First-principles data

[TASK] extra O atom at an interstitial site near the amorphous ZrO2/amorphous SiO2 interface, on the amorphous ZrO2 side of interface 1 at 0.4 Å, 1 O + 1 Zr neighbours in the +2 state and 1 Si + 1 Zr in the -2 state (remark: one site in one model; shallow levels aren't counted; includes a wider rearrangement of the stack): stable defect charge at EF − EV = 0, with EV that of a-ZrO2 = 1 e, stable charge state at the CBM of amorphous ZrO2 = -2 e